At the PBEsol+DMFT level, HfV2S2Se3Te (Cm) shows a highest long-lived on-site d-electron moment in the paramagnetic (PM) phase of 0.843 μB, an instantaneous d-shell moment (maximum over sites) of 1.956 μB and a QP mass enhancement of 1.692. At the SCAN level, K2CdSiSe4 (I-42m) shows a formation energy of -1.0 eV per atom. At the WC level, TiFeCoSi (F-43m) (biaxial ε_∥ = +0.75%, (001) plane) shows a density of states within about 0.2 eV of the Fermi energy of 0.496 states/eV per atom, a Fermi-surface average of v_F of 2.187 10⁵ m/s, a spin polarization near the Fermi level of 97.15 % and a highest spin moment of any atom of 0.588 μB. At the rVV10 level, W2MoS6 (Cm) (+1.2% biaxial strain in the (001) plane) (remark: without LO-TO splitting) shows a highest phonon wavenumber at q = 0 (without LO–TO splitting) of 424 1/cm. According to GGA-PBEsol, SrGaSb (P3m1) has a formation energy of -0.6 eV per atom. At the r2SCAN meta-GGA level, Ta2MoNi (P4/mmm) shows a D_calc of 13.83 g/cm^3, an average nearest-neighbor distance ⟨d_NN⟩ of 2.715 Å, a lattice parameter a of 3.209 Å, a cell length c of 6.021 Å and an average nearest-neighbor distance at the 14-coordinate Mo site of 2.912 Å. According to r2SCAN meta-GGA, NaAlTe2 (P-3m1) has a CBM effective mass of 0.34 m_e. According to PET-OMat-S (machine-learned potential), MgPtNiAl (F-43m) has a formation energy of -0.7 eV per atom. According to GGA-PBEsol, half-Heusler LiZnAs (F-43m) (pressure: 1.5 GPa) has a theoretical lowest direct bandgap of 0.798 eV. In experiments on LiZnAs (F-43m) at ambient pressure, the band gap is 1.51 eV. According to r2SCAN meta-GGA, Pb3GeS3Se (R3m) has a volume of 26 A^3/atom. According to rVV10, NiSiS3 (C2/m) (lattice fixed to that of PdSiS3) has a lowest zone-center optical phonon frequency (negative if imaginary) of 50.31 1/cm. At the SevenNet-l3i5 (machine-learned potential) level, Cu2CdSiSe4 (Pmn21) (+3% uniaxial strain along [010]) shows a volume of 23 A^3/atom.